First-principles data

Compound & Space group & System & Theory & Remark & Result \\
\hline
Ga2AlN3 & No. 119 & - & r2SCAN meta-GGA & - & volume 11 Å³ per atom \\
calcite-type CdCO3 & - & boron-for-carbon substitution (B_{C}), 25% B-doped & PBE+D3(BJ) & doubtful & net spin moment of the cell 0.440 μB; largest spin moment on one atom 0.170 μB \\
ordered Cs0.75K0.125Rb0.125Br0.5I0.5 & No. 12 & - & PBEsol+D3(BJ) & - & formation energy -2.1 eV per atom \\
ordered ZnS0.5Se0.5 & No. 156 & neutral interstitial copper atom (Cu_{i}), referenced to the elemental phases, 36 atoms per supercell, biaxial ε∥ = +1% in (0001) & MS2 & doubtful: it includes the strain energy of another functional's geometry & formation energy 2.6 eV \\